At the r2SCAN ΔSCF on r2SCAN+rVV10 geometries level, a C atom (in C4H10N; bonded to 3 H and C; one of 2 alike) of the adsorbed product of the step SiH2(NEt2)2 → SiH2(NEt2)* + NEt2* on bare monoclinic HfO2(-111) (coverage 0.76 per nm²) (remark: not checked against measurements; the product may have lower forms) shows a core-level C 1s binding-energy shift (relative to C bonded to 3 H and C in gaseous SiH2(NEt2)2) of -0.75 eV, an initial-state part of the C 1s shift (relative to C bonded to 3 H and C in gaseous SiH2(NEt2)2) of 0.31 eV and a final-state (screening) part of the C 1s shift (relative to C bonded to 3 H and C in gaseous SiH2(NEt2)2) of -1.06 eV.